Calculated properties

We ran RPBE on Cl solute at the Ir(111)∥bcc-Ta(110) CSL interface (one solute per 0.77 nm² of interface, lattice-matched at 6:5 surface cells with a 19.5° twist, mismatch strain of 0.8% and -1.3% taken up by Ta) (remark: the same calculation in r2SCAN missed its lab check; an idealized interface, with no sites tried inside the Ta; the conductor would break within itself first) and found that its solute-induced change in the work of separation per solute atom in the Rice-Wang model, solute on the Ta side after fracture (negative = embrittling) is -5.77 eV.
We ran PBEsol on S at the Σ11 (113)[1-10] symmetric tilt grain boundary of fcc Cu (one impurity atom per 0.85 nm²) (remark: only its sign in r2SCAN was checked against measurements) and found that its effect of solute on work of separation, per solute atom, Rice-Wang (positive = cohesion-enhancing, negative = embrittling), ground-state solute site on either fracture surface is -2.04 eV.